Within PBEsol, Sc<sub>2</sub>ZnSnN<sub>4</sub> (No. 6) is found to have a lowest optical phonon frequency at Γ (imaginary shown as negative) of 99.95 cm⁻¹. Within r2SCAN+D3(BJ), CdThF6 (Fm-3m) (on the lattice of CaThF6) is found to have a lowest optical phonon frequency at Γ (imaginary shown as negative) of 39.95 cm⁻¹, an average high-frequency dielectric constant of 1.965, a zero-frequency electronic refractive index (directional average) of 1.402 and a birefringence n<sub>∥</sub> − n<sub>⊥</sub> relative to the optic axis of 0.000. Within r2SCAN, ordered In<sub>0.5</sub>Al<sub>0.25</sub>Ga<sub>0.25</sub>S (No. 121) is found to have a lowest optical phonon frequency at Γ (imaginary shown as negative) of 52.36 cm⁻¹. Within SevenNet-0 (machine-learned potential), BaGa<sub>2</sub> (No. 227) is found to have a lowest optical phonon frequency at Γ (imaginary shown as negative) of -38.05 cm⁻¹.